Computed values

r²SCAN+rVV10 gives RbSn2BrCl4 (space group I4/mcm) an n-type DOS effective mass of 1.3 m_0, an effective density of states for electrons at T = 300 K of 3.6e+19 cm^-3, an energy separation to the next conduction band of 0.55 eV, an effective mass (holes) of 1.5 m_0, a density-of-states mass m_d* for holes of 4.4 m_0 and an effective density of states in the valence band at 300 K of 2.3e+20 cm^-3.